LAK with a full core hole on r²SCAN geometries run on low-density amorphous InGaZnO4 (5.53 g/cm³), O atom (neighbours Ga at 1.85 Å (which has 4 O), Ga at 1.88 Å (4 O), Ga at 1.93 Å (4 O)), defect-free quenched configuration #3, spectral broadening 1 eV, measured ZnO peak used as the energy calibration standard (remark: such values missed their lab check; a learned potential made the glass) finished: onset energy of the oxygen K-edge NEXAFS spectrum at the 0.25 Mb level = 532.37 eV, center of gravity of the O K-edge absorption from 528 to 548 eV = 538.86 eV, O K-edge XANES peak energy (peak 1 of 2) = 533.9 eV, energy of the 2nd of 2 maxima in the oxygen K-edge X-ray absorption spectrum = 539.1 eV